First-principles data

According to r2SCAN+rVV10, Cs2PaSeI5 [I4mm] has a principal EFG component V_zz at the Cs site of -1.07 ×10²¹ V/m², a η_Q(Cs) of 0.23, a magnitude of C_Q(Cs) of 0.089 MHz, a highest Cs NQR frequency of 0.019 MHz, a principal EFG component V_zz at the Pa site of -13.1 ×10²¹ V/m² and a η_Q(Pa) of 0.00.

At the r2SCAN+U level, double perovskite TiCoLa2O6 shows a separation of the two highest valence bands in the VBM spin channel of 0.00 eV.

At the DFT-r2SCAN level, Ag2ScY3 [P4/mmm] shows a shear modulus G of 31.4 GPa, a tensile modulus of 80.2 GPa, a ν of 0.28, a D_calc of 5.64 g/cc, a hydrostatic bulk modulus of 60.3 GPa and a universal anisotropic index of 0.14.

At the r2SCAN+rVV10 shifted to the HSE06 gap level, PuTlNa2Cl8 [P2/m] shows a calculated offset of the absorption onset above the band gap of 0.27 eV, an E_onset (direct absorption, α = 10/μm) of 4.79 eV, a direct absorption coefficient at 589 nm of 0.31 per μm and an ideal solar cell efficiency η (thickness L = 0.5 μm, direct absorption) of 14.6 %.

According to DFT-r2SCAN, CuPdLa4 [P4/mcc] has a DOS(E_F) of 0.88 per eV per atom.

According to DFT-r2SCAN, A15 V3As [Pm-3n] has a 400–700 nm absorption cross section per volume of a sphere in water in the small-particle limit of 9.0 μm²/μm³ and a 700–1350 nm absorption cross section per volume of a sphere in water in the small-particle limit of 3.1 μm²/μm³.

At the DFT-r2SCAN level, Ru3YSi2 [P6/mmm] shows a shear modulus G of 89.3 GPa, a tensile modulus of 232 GPa, a ν of 0.30, a D_calc of 7.77 g/cc, a hydrostatic bulk modulus of 194 GPa and a universal anisotropic index of 0.17.

According to DFT-r2SCAN, 119Sn Mössbauer spectroscopy of SnNb4C2Te [P-6m2] has a Sn isomer shift δ (vs. CaSnO3 or SnO2) of 1.99 mm/s, a Mössbauer quadrupole splitting of tin of 2.23 mm/s, a principal EFG component V_zz at the Sn site of -26.9 ×10²¹ V/m² and a η_Q(Sn) of 0.00.